First-principles data

revPBE+D3(BJ) predicts that CsLi₆BiO₆ (R-3m, rhombohedral) has a mean electron effective mass of 0.45 electron masses.